Q: What does r2SCAN + T-matrix and Boltzmann transport give for W on Ga's site in ZnInGaO4 (space group R3m) (ordered model, charge +3, no free-carrier scattering, 1e20 defects/cm³) (remark: this method missed its lab check on dopants that give free carriers; the real, disordered material conducts heat much less well)?
A: The average defect scattering rate of 1 THz phonons from mass contrast alone is 0.30 ns⁻¹ and the average defect scattering rate of 1.5 THz phonons from mass contrast alone is 2.1 ns⁻¹.

Task: estimate the PBEsol (partly with r2SCAN force constants) + T-matrix and Boltzmann transport result for Pt on Zn's site in wurtzite ZnO (space group P63mc) (neutral, 2 unpaired electrons, Pt relaxed off the site, 1e20 defects/cm³) (remark: the same calculation in r2SCAN missed its lab check; leaves out scattering by the defect's spin or reorientation; the longest shear waves are probably too slow; sensitive to a small gap between the defect's levels).
Answer: average defect scattering rate of 0.5 THz phonons from mass contrast alone 0.054 ns⁻¹ and average defect scattering rate of 1 THz phonons from mass contrast alone 1.1 ns⁻¹